Computed values

## GaSnKF$_{6}$ (space group P312, #149)
r2SCAN results
computed band gap: 4.0 eV